Simulation summary

formula, case, theory, remark, result
gaseous SbMe2Ph, -, PBE0-D3(BJ), -, closest Sb-C separation between the central atom and its ligands 2.150 Å; longest antimony-carbon distance from centre to ligand 2.155 Å; intrinsic atomic orbital charge on the central Sb 0.74 e; net Bader charge on the Sb center 1.10 e
gaseous SbMe2(NHMe)⁻, "doublet, anion of: dimethyl(methylamido)antimony", ωB97X-D3(BJ), the ion is at best metastable, shortest central atom–ligand distance d(Sb–C) 2.176 Å; maximum centre-to-ligand Sb–C distance 2.276 Å; d(Sb–N) 2.266 Å; angle C-Sb-C 85 °; minimum bond angle θ(C–Sb–N) 84 °; ∠(C–Sb–N)_max 139 °